- OH-terminated α-cristobalite SiO2(101) bearing 4.9 single Si–OH groups per square nanometer, C atom (in C7H11NZr; bonded to H, 2 C and Zr; one of 5 alike) of the adsorbed product of the step O-Zr(C5H5)(NMe2)2* + H → O-Zr(C5H5)(NMe2)* + HNMe2 (earlier: ZrCp(NMe2)3 binds at O-H and loses NMe2 as HNMe2), θ = 0.61 nm⁻²: PBEsol ΔSCF on r2SCAN+rVV10 geometries (remark: its lab check passed, but had no case like this; the product may have lower forms) C 1s XPS peak position on a binding-energy scale zeroed at the adsorbate-free surface's vacuum level and calibrated with one measured line 289.71 eV